Calculated properties

Compound, Space group, System, Method, Remark, E_surf [J/m2]
TaW2Si5, P4/mmm, (102) surface, r²SCAN, -, 1.90
LaBN2, #4, (11-1) face, r2SCAN+rVV10, -, 1.36
Pt3Cu2In3, Cmcm, (100) surface, r²SCAN, -, 1.16
InGaSe2, #187, (10-13) face, r2SCAN+rVV10, -, 0.62
Ti2NbH7, #164, (10-11) face, r²SCAN, -, 0.79
Be2SeS, P-4m2, (100) surface, r²SCAN, -, 0.61
Mg2BeSi3P6, #122, (107) face, r²SCAN, may be polar, 0.98
LiZnGeTaN4, #82, (101) face, r²SCAN, -, 1.48